Simulation summary

Within r2SCAN with the gap of HSE06, with independent particles, InN in No. 55 is found to have a thin-film extinction coefficient (k) at λ = 193 nm of 1.21 and a n (film, λ = 193 nm) of 2.04.
alpha-TiNBr in Pmmn (wavelength: 850, thickness: 1500, diameter: 30, bias: 3, gap: HSE06, bands: hse06, shift: -0.3) was studied in a photodiode's simulation (drift-diffusion from r2SCAN+rVV10 and HSE06, with an input set by hand) (remark: with an input set by hand), where its quantum efficiency at a wavelength of 850 nm equals 100 % and its saturation photocurrent density equals 1866.4 A/cm².
Zn2Sb3As in No. 76 was studied in DFT (r2SCAN), where its cell volume per atom equals 29.0 Å³/atom.
Within r2SCAN+rVV10, VMg3S4 in No. 221 is found to have a largest site-resolved magnetic moment of 2.47 μ_B, a spontaneous magnetization of 0.00 T and an energy change from FM to the most stable non-FM ordering of -90 meV per magnetic atom.
CoTe in P4/nmm was studied in DFT (r2SCAN), where its calculated bandgap equals 0.00 eV.
half-Heusler SnIrTi was studied in DFT (r2SCAN), where its enthalpy of formation equals -0.67 eV per atom.
Within Boltzmann equation in r2SCAN+rVV10, K2NaAgAl4S8 in P21/c is found to have a wave-like tunneling fraction of the lattice thermal conductivity at 300 K from r2SCAN with van der Waals corrections of 53 %, a r2SCAN Boltzmann-transport lattice thermal conductivity anisotropy (highest/lowest direction) at 300 K of 1.33, a smallest eigenvalue of the κL tensor at 300 K (r2SCAN-BTE) of 0.66 W m-1 K-1, a mean phonon Γ/ω (r2SCAN+vdW, 300 K) of 4.4 % and a mean κ_lat at T = 300 K obtained by solving the phonon Boltzmann equation with r2SCAN force constants of 0.77 W m-1 K-1.
Within DFT (r2SCAN), Ru4Zr2ScEr in No. 99 is found to have a crystal density of 9.55 g/cm^3, a decomposition energy (negative if stable) of 6 meV per atom and a DOS at EF of 0.38 per eV per atom.
a 2H-VTe2(0001) slab was studied in r2SCAN+rVV10, where its specific surface energy equals 0.18 J/m².
stannite Cu2ZnGeSe4 in I-42m was studied in DFT (r2SCAN), where its shear modulus μ equals 30 GPa and its modulus of elasticity equals 79 GPa.
Within r2SCAN, for the best-conducting or the mean polarisation, Ca5BiO5 in P4/mmm is found to have an energy of the lowest-lying plasmon mode for the most conducting or the mean polarization of 2.72 eV.
Tc2MoNb2 in No. 99 was studied in DFT (r2SCAN), where its phonon-limited resistivity at 300 K along the most conductive direction (r2SCAN) equals 6.50 micro-ohm cm, its r2SCAN electrical resistivity anisotropy ratio (max/min) equals 1.31, its phonon-limited electrical resistivity at 77 K from the Ziman formula equals 0.77 micro-ohm cm, its r2SCAN relative temperature coefficient of the electron-phonon resistivity, d(ln ρ)/dT, at 300 K equals 0.381 % per K, its Drude relaxation time at 300 K (r2SCAN) equals 25.9 fs and its r2SCAN plasma frequency equals 5.17 eV.
Within DFT (r2SCAN), Bi2CuLi5 in No. 115 is found to have a net magnetization of 0.00 Bohr magnetons per atom.
Within Meep, on r2SCAN with the gap of HSE06, Al2Cd3MgNa2Te8 in No. 81 is found to have a wire-grid polarizer transmittance at 248 nm of 41 %.
Within DFT (r2SCAN), SnPt2Zn2O8 in No. 58 is found to have a bulk modulus of 123 GPa.
Mg2Cu6Si3 in Ibam was studied in DFT (r2SCAN), where its rms group velocity of electrons at the Fermi energy equals 5.44 10⁵ m/s, its Drude plasma frequency for E ∥ a equals 3.68 eV, its plasma frequency along the b axis equals 3.95 eV and its ωp (E ∥ c) equals 3.93 eV.
AlGa2Cu3Se6 in No. 122 (temperature: 300) was studied in Boltzmann equation in PET-MAD, on a structure that the potential relaxed and DFT didn't, where its MLIP-BTE ⟨κ_lat⟩ at 300 K equals 4.37 W m-1 K-1, its κL,avg (300 K, isotopically pure, BTE, MLIP) equals 4.41 W m-1 K-1, its avg. phonon linewidth/frequency (300 K, BTE, ML potential) equals 2.16 %, its MLIP-BTE ratio of four-phonon to total scattering for heat-conducting modes at T = 300 K equals 15.4 % and its cutoff MFP giving half of the total lattice thermal conductivity at 300 K by the BTE with a machine-learned force field equals 88.4 nm.
Within perturbation theory (r2SCAN), Tl2ZnSiTe4 in I-42m (temperature: 600, bands: hse06, carriers: holes, doping: 19) is found to have an electronic dielectric constant supplied to AMSET of 10.5.
a BeCl2(110) slab in No. 198 was studied in DFT (r2SCAN), where its IP equals 7.27 eV.
Mn2BPN4 in No. 82 was studied in hybrid DFT (HSE06), where its calculated bandgap equals 2.90 eV.
SnBrF in No. 62 was studied in DFT (r2SCAN), where its enthalpy of formation equals -1.64 eV per atom.
Within r2SCAN+U, Ni17O24 in P2/m is found to have a bulk modulus of 124 GPa.
defect-spinel Al2S3 was studied in r2SCANh, where its net magnetization equals 0.00 Bohr magnetons per atom.
WHfCs2B2O9 in No. 20 was studied in DFT (r2SCAN) (remark: without LO-TO splitting), where its highest optical phonon frequency at Γ equals 1350 cm-1.
Bi2ZnHfCs4Te2 in No. 49 was studied in DFT (r2SCAN), where its enthalpy of formation equals -0.78 eV per atom.
Within r2SCAN+rVV10, a SOF2(110) slab in No. 4 (remark: may be polar) is found to have a specific surface energy of 0.27 J/m².
HgAu3 in No. 221 was studied in DFT (r2SCAN), where its net magnetization equals 0.00 Bohr magnetons per atom.
Within DFT (r2SCAN), Ta2Ti2MgN6 in No. 12 is found to have a cell volume per atom of 10.6 Å³/atom.
Pt3TeSe3 in R3m was studied in vdW-DF3-opt2, where its enthalpy of formation equals -0.33 eV per atom.
ZnIr5NiLi3 in No. 1 was studied in DFT (r2SCAN), where its enthalpy of formation equals -0.20 eV per atom.
GaRh3O6 in Pc was studied in DFT (r2SCAN), where its net magnetization equals 0.00 Bohr magnetons per atom.
MoV2Bi2Cs2O12 in No. 9 was studied in G0W0 with spin-orbit coupling, where its calculated bandgap equals 4.71 eV.